formula & functional & remark & edge-diffusion jump rate per path along the base of the step at 25 °C [s⁻¹] & edge-diffusion jump rate per path along the base of the step at 100 °C [s⁻¹] & edge-diffusion jump rate per path along the base of the step at 250 °C [s⁻¹] & edge-diffusion jump rate per path along the base of the step at 400 °C [s⁻¹] \\
\hline
single Co adatom at a close-packed step of Rh(100) & transition-state theory on r2SCAN+rVV10 with PBEsol's prefactor & this method missed its lab check on barriers; the program warned about an electronic state; the slab's magnetism may be an artefact & 490 & 54000 & 1.2e+07 & 2.3e+08 \\